r²SCAN with spin-orbit coupling, by independent particles and with the shift to r²SCAN+rVV10's gap, where absorption reaches 1 per μm predicts that K3Cu3P2 in Cmcm (gap: own, wavelength: 589, thickness: 500) (remark: by direct transitions alone, 0.17 eV above the indirect gap) has a photon energy at which the absorption coefficient reaches 1 μm⁻¹ with spin-orbit coupling of 0.95 eV.
r²SCAN with spin-orbit coupling, by independent particles and with the shift to HSE06's gap, where absorption reaches 1 per μm predicts that orthorhombic Sb₄O₅ in Imm2 (gap: HSE06, wavelength: 589, thickness: 500) (remark: by direct transitions alone, 0.09 eV above the indirect gap) has a photon energy at which the absorption coefficient reaches 1 μm⁻¹ with spin-orbit coupling of 3.11 eV.